Simulation summary

Within DFT-PBEsol, orthorhombic TaNb3Ni4Pt4 in Pmm2, no. 25 is found to have a DOS near EF (about ±0.4 eV) of 0.674 states/eV per atom and an E_mix (ref. NbNiPt and TaNiPt, both Pmmn) of 0.966 meV atom⁻¹.
trigonal PbZnSeTe in P3m1, no. 156 was studied in HSE06+D3, where its computed band gap Eg equals 0.8 eV.
Within DFT-r2SCAN, the point defect Ga_{Ti} in orthorhombic K2Ag2TiS4 in C222, no. 21 (on 1 of 4 sublattice sites) is found to have a unit-cell parameter a of 5.964 Å, a b lattice parameter of 12.94 Å, a c-axis length of 5.947 Å, an average distance from the dopant site to its 4 nearest neighbors of 2.305 Å and a change in average atomic volume of 0.629 %.
Within DFT (LDA), S substituting for O (site 2 of 4) in Sc2ZnO4 in R3m (1 in 16) (remark: doubtful: it includes the strain energy of another functional's geometry) is found to have a substitution energy E_sub of 4.0 eV.
Within DFT-r2SCAN, the neutral point defect V_{Mo} in monoclinic W3Mo in C2/m, no. 12 (molybdenum-rich, 32 atoms/cell) is found to have a ΔEf of 3.4 eV.
A (11-20)-oriented surface of hexagonal V2IrC in P6_3/mmc, no. 194 (5.6-Å-thick slab) was studied in DFT-r2SCAN, where its mean NN distance equals 2.106 Å, its film thickness measured between the outermost atomic centers equals 4.539 Å and its shortest interatomic distance d_min equals 1.963 Å.
The point defect Zn_{Au} (site 2 of 3) in orthorhombic La2Au4Ga3Al in C222, no. 21 (on 1 of 12 sublattice sites) was studied in DFT-HSE06, where its DOS near EF (about ±0.4 eV) equals 0.394 states/eV per atom.
Within PBEsol+D3, a (11-20)-oriented surface of trigonal BaCu2Se2 in P-3m1, no. 164 (10.4-Å-thick slab) is found to have a CBM depth below vacuum of 2.9 eV.
The point defect Co_{Cu} in monoclinic MgPd2Cu in C2/m, no. 12 (on 1 of 8 sublattice sites) was studied in DFT-HSE06, where its substitution energy E_sub equals -0.1 eV.
Pd3CuGa2 in P4/mmm was studied in DFT-PBEsol (remark: doubtful), where its DOS near EF (about ±0.2 eV) equals 0.390 states/eV per atom.
Within BEEF-vdW, trigonal VSn4S5Se5 in P3m1, no. 156 is found to have a DOS near EF (about ±0.4 eV) of 0.302 states/eV per atom, a near-EF spin polarization of 58.03 % and a maximum spin magnetic moment on a single atom of 1.548 Bohr magnetons.
Within DFT-PBEsol, the point defect Bi_{Ca} in monoclinic LiCaAlN2 in P2_1/c, no. 14 (on 1 of 8 sublattice sites) is found to have a net spin magnetic moment per cell of 1 Bohr magnetons and a maximum spin magnetic moment on a single atom of 0.114 Bohr magnetons.
Within DFT-HSE06, the point defect As_{Te} (site 3 of 7) in monoclinic Cd5Hg2Te7 in Cm, no. 8 (on 1 of 21 sublattice sites) is found to have a computed largest gap near EF of 0.768 eV and a computed HOMO-LUMO gap of 0.000 eV.
Within OFR2, the point defect Mo_{Ti} (site 2 of 2) in orthorhombic Ti3GaO in Cmcm, no. 63 (on 1 of 18 sublattice sites) is found to have a DOS near EF (about ±0.4 eV) of 0.634 states/eV per atom.
rhombohedral SrLa3MgIn3 in R3m, no. 160 was studied in vdW-DF-C09 (remark: doubtful: it includes the strain energy of another functional's geometry), where its formation energy equals -0.4 eV atom⁻¹.
Within r²SCAN+SOC, the point defect As_{Se} (next to 6 Pb) in orthorhombic Pb3SnS2Se2 in Pmm2, no. 25 (on 1 of 8 sublattice sites) (remark: doubtful: it includes the strain energy of another functional's geometry) is found to have a substitution energy E_sub of 1.6 eV.